- ordered HfSe1.75Te0.25 (Pm), +3% biaxial (001) strain at constant perpendicular cell length: PBE+D3(BJ) mean distance to the nearest neighbour 2.702 Å, shortest distance from Se to its first shell of neighbours 2.668 Å, longest distance from Se to its first shell of neighbours 2.699 Å
- ordered Hf0.8Ti0.2B (Immm), at the lattice parameters of Hf4TiC5: DFT (r2SCAN) mean distance to the nearest neighbour 2.265 Å, mean distance from the B site to its 6 nearest neighbours 2.292 Å
- Li2GeMoO6 (R-3), under +3% shear between [11-20] and [1-100]: DFT (PBEsol) mean distance to the nearest neighbour 1.903 Å, shortest distance from O to its first shell of neighbours 1.875 Å, longest distance from O to its first shell of neighbours 1.985 Å
- TaPtAs2Cl2 (Pm), at the lattice parameters of TaPtAs2Br2: PBE+D3(BJ) mean distance to the nearest neighbour 2.510 Å, mean distance from the Cl site to its first shell of neighbours 2.605 Å
- BiSbGa2Te6 (Pm), -2.25% uniaxial strain along [010], other dimensions held: PBE+D3(BJ) mean distance to the nearest neighbour 2.872 Å, shortest distance from Te to its first shell of neighbours 2.765 Å, longest distance from Te to its first shell of neighbours 3.180 Å
- Sb4S2TeSeI4 (Pm), +1.2% shear strain between [010] and [100]: PBE+D3(BJ) mean distance to the nearest neighbour 2.789 Å, shortest distance from S to its first shell of neighbours 2.498 Å, longest distance from S to its first shell of neighbours 2.718 Å
- Mg2SnBr6, sheet, -3% in-plane biaxial strain: DFT (PBE) mean distance to the nearest neighbour 2.716 Å, height between the outermost atoms 3.441 Å, shortest distance from Br to its first shell of neighbours 2.671 Å, longest distance from Br to its first shell of neighbours 2.973 Å
- ScInO3 (R-3), +1% biaxial (0001) strain at constant perpendicular cell length: DFT (PBEsol) mean distance to the nearest neighbour 2.085 Å, shortest distance from In to its first shell of neighbours 2.195 Å, longest distance from In to its first shell of neighbours 2.203 Å
- Pt3PdSi4 (Pmc21), -1.5% strain along the [100] axis, no transverse cell relaxation: DFT (PBEsol) mean distance to the nearest neighbour 2.421 Å, shortest distance from Pd to its first shell of neighbours 2.429 Å, longest distance from Pd to its first shell of neighbours 2.878 Å
- ordered Cd0.5Hg0.5S0.5Se0.5 (R3m), +2.4% strain along the [0001] axis, no transverse cell relaxation: DFT (PBEsol) mean distance to the nearest neighbour 2.582 Å, shortest distance from S to its first shell of neighbours 2.552 Å, longest distance from S to its first shell of neighbours 2.588 Å
- PdAu2Ag2Sb (P-4m2), under +1.5% shear between [110] and [001]: DFT (LDA) mean distance to the nearest neighbour 2.693 Å, shortest distance from Pd to its first shell of neighbours 2.671 Å, longest distance from Pd to its first shell of neighbours 2.939 Å
- α-copper indium diselenide, +2% strain along the [001] axis, no transverse cell relaxation: DFT (PBE) mean distance to the nearest neighbour 2.514 Å, shortest distance from Se to its first shell of neighbours 2.462 Å, longest distance from Se to its first shell of neighbours 2.671 Å
- HfPtS4 (P2/m), +1.5% biaxial strain in the (100) plane, other dimensions held: r²SCAN+D3(BJ) mean distance to the nearest neighbour 2.445 Å, shortest distance from Hf to its first shell of neighbours 2.540 Å, longest distance from Hf to its first shell of neighbours 2.544 Å
- Ti2MnIr (P4/mmm), on the lattice of Ti2MnCo: DFT (PBE) mean distance to the nearest neighbour 2.546 Å, mean distance from the Ir site to its 8 nearest neighbours 2.630 Å
- TaInPCl, sheet, +3% biaxial strain in its plane: DFT (PBE) mean distance to the nearest neighbour 2.549 Å, height between the outermost atoms 5.853 Å, shortest distance from P to its first shell of neighbours 2.481 Å, longest distance from P to its first shell of neighbours 2.638 Å
- copper gallium diselenide (P4/mmm), +3% strain along the [001] axis, no transverse cell relaxation: DFT (PBEsol) mean distance to the nearest neighbour 2.617 Å, shortest distance from Cu to its first shell of neighbours 2.617 Å, longest distance from Cu to its first shell of neighbours 2.660 Å
- Si6CGe5 (P3m1), +1.6% biaxial (0001) strain at constant perpendicular cell length: DFT (PBE) mean distance to the nearest neighbour 2.319 Å, shortest distance from Si to its first shell of neighbours 1.909 Å, longest distance from Si to its first shell of neighbours 2.438 Å
- zinc-blende copper(I) chloride (F-43m), +2% strain along the [001] axis, no transverse cell relaxation: DFT (PBEsol) mean distance to the nearest neighbour 2.308 Å, shortest distance from Cl to its first shell of neighbours 2.308 Å, longest distance from Cl to its first shell of neighbours 2.308 Å
- GeSSe (P3m1), at the lattice parameters of SnSSe: PBE+D3(BJ) mean distance to the nearest neighbour 2.564 Å, mean distance from the Ge site to its 6 nearest neighbours 2.577 Å
- Ta2NiTe5, sheet: DFT (PBEsol) mean distance to the nearest neighbour 2.633 Å, height between the outermost atoms 4.641 Å, lattice constant a 3.571 Å, lattice constant b 16.46 Å, mean distance from the Te site to its first shell of neighbours 2.713 Å
- Ga2AlAs3 (I-4m2), +3% uniaxial strain along [110], other dimensions held: DFT (PBE) mean distance to the nearest neighbour 2.509 Å, shortest distance from Al to its first shell of neighbours 2.505 Å, longest distance from Al to its first shell of neighbours 2.505 Å
- SnCd4SeTe4 (R3m), at the lattice parameters of SnPb4SeTe4: DFT (PBEsol) mean distance to the nearest neighbour 2.880 Å, mean distance from the Cd site to its 6 nearest neighbours 3.212 Å
- ordered Sc0.4Ga0.4Al0.2N (R3m), at the lattice parameters of Sc2In2AlN5: DFT (PBEsol) mean distance to the nearest neighbour 2.214 Å, mean distance from the Ga site to its 6 nearest neighbours 2.227 Å
- Cu2GaScO4 (P-3m1), under +5.4% shear between [11-20] and [0001]: DFT (PBEsol) mean distance to the nearest neighbour 1.885 Å, shortest distance from O to its first shell of neighbours 1.822 Å, longest distance from O to its first shell of neighbours 2.039 Å
- CaZnAsI (Pmm2), at the lattice parameters of SrZnAsI: DFT (PBEsol) mean distance to the nearest neighbour 2.680 Å, mean distance from the Ca site to its 4 nearest neighbours 2.989 Å
- TaInAs (C2): DFT (PBEsol) mean distance to the nearest neighbour 2.663 Å, lattice constant a 4.906 Å, lattice constant c 6.883 Å, β of the conventional cell 90.06 °, mean distance from the In site to its 10 nearest neighbours 3.015 Å
- ordered Sn0.125Si0.875C (Cm), under +4.5% shear between [001] and [010]: DFT (r2SCAN) mean distance to the nearest neighbour 1.887 Å, shortest distance from Sn to its first shell of neighbours 2.055 Å, longest distance from Sn to its first shell of neighbours 2.134 Å
- GeInSbS4 (I-4m2), at the lattice parameters of GeBiSbS4: DFT (PBE) mean distance to the nearest neighbour 2.697 Å, mean distance from the In site to its 6 nearest neighbours 2.744 Å
- ordered PbZr0.5Ti0.5O3 (P4mm), -3% biaxial (100) strain at constant perpendicular cell length: DFT (PBEsol) mean distance to the nearest neighbour 2.025 Å, shortest distance from Zr to its first shell of neighbours 1.972 Å, longest distance from Zr to its first shell of neighbours 2.164 Å
- PbGe4S5 (I4/mmm), at the lattice parameters of PbSn4S5: DFT (PBEsol) mean distance to the nearest neighbour 2.506 Å, mean distance from the Ge site to its 6 nearest neighbours 2.872 Å
- Li2Mn3GaO8 (R-3m), +2.25% shear strain between [11-20] and [0001]: DFT (r2SCAN) mean distance to the nearest neighbour 1.919 Å, shortest distance from O to its first shell of neighbours 1.909 Å, longest distance from O to its first shell of neighbours 2.004 Å
- Pb2TiSnO6 (Fm-3m), at the lattice parameters of Ba2TiSnO6: DFT (PBEsol) mean distance to the nearest neighbour 2.167 Å, mean distance from the Pb site to its 12 nearest neighbours 2.870 Å